Computed values

NbOS [Cmmm], 8 GPa; DFT (PBEsol); calculated E<sub>gap</sub>: 0.00 eV
Au<sub>2</sub>Ag [Immm], (001) biaxial strain, ε = -1.5%; DFT (LDA) (remark: without LO-TO splitting); ω<sub>max</sub>(Γ): 161 cm-1
Sn2OH2 [C2/m], +1.5% biaxial strain in the (010) plane; HSE06@PBE; calculated direct band gap: 0.788 eV
InGa4AlAs6 [P3m1]; r2SCANh; calculated direct band gap: 1.053 eV
ordered Mg<sub>0.25</sub>Zn<sub>0.75</sub>O [P3m1]; BLYP; atomic volume: 12.7 Å3/atom
fluorite thorium dioxide, (001) biaxial strain, ε = +2%; r2SCAN+D3(BJ)-ATM; m<sub>h</sub>* (harmonic average over directions): 1.278 m_e; strain energy: 14.89 meV/atom; ⟨σ<sub>∥</sub>⟩ (tension positive): 8.016 GPa
Rh<sub>2</sub>Ag<sub>3</sub>LiO<sub>6</sub> [C2/m]; DFT (r2SCAN); total magnetic moment per atom: 0.17 Bohr magnetons per atom
MgCdSn2O6 [R3], +2% biaxial strain in the (0001) plane; DFT (PBE); electron effective mass m*: 0.20 m_e
Mn4SiGe3 [R3], +3% biaxial strain in the (11-20) plane; DFT (PBE); total magnetic moment per atom: 0.99 Bohr magnetons per atom
Zr<sub>2</sub>GeO<sub>6</sub> [P-3m1]; LAK; m<sub>h</sub>* (harmonic average over directions): 1.120 m_e
Sb<sub>2</sub>Ge<sub>3</sub>O<sub>9</sub>, 2D form, uniaxial ΔL/L<sub>0</sub> = +1.5% along the in-plane direction orthogonal to a shortest lattice vector; DFT (r2SCAN); electron effective mass m*: 5.23 m_e
Sr<sub>3</sub>PSb [Pmm2]; PET-OMAD-S (machine-learned potential); Hill shear modulus: 12.59 GPa; Young's modulus E in the Hill approximation: 32.76 GPa
sulfur [P3<sub>1</sub>21]; DFT (LDA) (remark: doubtful: it relaxed to a cell whose proportions differ from the given one's by over 8%); Hill shear modulus: 13.73 GPa; Young's modulus E in the Hill approximation: 34.95 GPa; second-order elastic constant C<sub>11</sub>: 24.17 GPa; second-order elastic constant C<sub>12</sub>: 10.16 GPa; second-order elastic constant C<sub>13</sub>: 24.99 GPa; second-order elastic constant C<sub>33</sub>: 142.2 GPa; vs lab value: S (Fddd): Young's modulus 19.4 GPa; S (orthorhombic, Fddd): shear modulus 5.3 GPa (single crystal, 298 K, isotropic average)
stishovite (silica); DFT (PBE); static relative permittivity: 11.5; vs lab value: SiO2 (amorphous): static permittivity 3.78 (298 K)
NiIrSi<sub>2</sub> [Pmc2<sub>1</sub>]; MACE-MPA-0 (machine-learned potential); atomic volume: 13.3 Å3/atom
Ge<sub>5</sub>Si<sub>6</sub>C<sub>5</sub> [Cm], 8 GPa; DFT (PBE); density of states within about 0.4 eV of the Fermi energy: 0.144 states/eV per atom